First-principles data

Task: estimate the PBEsol on r²SCAN+rVV10 geometries result for a t-HfO₂ (100) slab in vacuum (P42/nmc, 8 cation layers) (clean (2×1) slab, indexed to a 3.6 Å × 3.6 Å × 5.2 Å cell) (remark: not checked against measurements).
Answer: parent bulk phase energy with the monoclinic (P21/c) bulk set to zero 134.8 meV per cation